{"formula": "Ba6SnGeO2", "sg": "Fm-3m", "xc": "HSEsol", "remark": "doubtful: it includes the strain energy of another functional's geometry", "mixing enthalpy with respect to Pm-3m Ba3SnO and Pm-3m Ba3GeO [meV per atom]": 2.594}